Within Boltzmann equation in r²SCAN+rVV10, NaCaTmS₃ (sodium calcium thulium sulfide) (C2/m, no. 12) (temperature: 300) is found to have a direction-averaged lattice thermal conductivity κL at room temperature from dispersion-corrected r2SCAN of 4.1 W/(m·K), a smallest principal value of the lattice thermal conductivity tensor at room temperature from the Boltzmann transport equation with r²SCAN of 3.32 W/(m·K), a κph anisotropy ratio (max/min, 300 K, r2SCAN-BTE) of 1.38, a r2SCAN Boltzmann-equation mean phonon linewidth relative to frequency at room temperature of 1.32 % and a coherence fraction κC/(κP + κC) at room temperature from r2SCAN BTE calculations of 4.97 %.
Ru₂GeSi (P2₁, no. 4) (temperature: 600, bands: hse06, doping: 19) was studied in Boltzmann transport with scattering in proportion to the density of states (r²SCAN's bands fitted to HSE06's, with spin-orbit coupling), where its thermopower at n = 10¹⁹ cm⁻³ and T = 600 K with a scattering rate proportional to the density of states equals -144 μV K⁻¹ and its Seebeck coefficient at 600 K and a hole concentration of 10¹⁹ cm⁻³ (scattering rate proportional to the DOS) equals 424 μV K⁻¹.
Within r²SCAN, the Ag-Al compound AgAl₂ (Fm3̄m, no. 225) is found to have a density of 4.86 g/cm³, a cohesive energy (E_coh) of 3.35 eV/atom and a density of states at the Fermi energy of 0.282 per eV per atom.
CaLa₂Si₂S₂(011̄2) (R3̄m, no. 166) was studied in r²SCAN, where its surface formation energy equals 0.87 J/m^2.
Tl2NbS2 (P63/mmc) was studied in r²SCAN, where its lowest plasma energy ħω_p over all polarisations equals 2.41 eV, its intermediate principal plasma energy normalized to the largest equals 1, its fraction of incident solar radiation absorbed by a flat surface equals 44 %, its visible light transmittance of a film 10 nm thick equals 54 %, its plasmonic quality factor −ε1/ε2 at 633 nm equals 0.48 and its optical reflectivity at a wavelength of 633 nm equals 45 %.
Within r²SCAN+U, Ni₄VO₄(PO₄)F₂ (P2₁/c, no. 14) is found to have an incompressibility of 129 GPa.
Within isotropic Eliashberg theory in r²SCAN, Ac₂PbSe (actinium lead selenide) (Cmcm, no. 63) is found to have a superconducting critical temperature Tc (isotropic Migdal–Eliashberg, r2SCAN) of 1.8 K.
Within HSEsol, AuSi₂P₃ (Cc, no. 9) is found to have an average volume per atom of 18.7 Å³/atom.
Within a learned potential, on a structure that the potential relaxed and DFT didn't, LiMgRhSi (F-43m) is found to have a MLIP-relaxed volume (no DFT relaxation) of 13.43 Å³/atom, a MLIP formation energy (MLIP-relaxed structure, no DFT relaxation) of -0.499 eV/atom and a ML-potential decomposition energy (negative if stable, structure relaxed by the potential and not by DFT) of 62 meV/atom.
Within r²SCAN+rVV10, Cs4BeBi2 (R-3m) (remark: with spin-orbit coupling) is found to have a signed distance to the hull of all other phases (positive above) of 53 meV/atom.
Sc2TaN3 (C2/m) was studied in r²SCAN, where its ΔHf equals -1.91 eV/atom.
NiGa2O4 (Imma) was studied in r²SCAN+U, where its r2SCAN+U BTE phonon MFP at 50% thermal conductivity accumulation at room temperature equals 247.9 nm and its four-phonon scattering fraction for heat-carrying modes at room temperature from the Boltzmann transport equation with r2SCAN+U equals 3.0 %.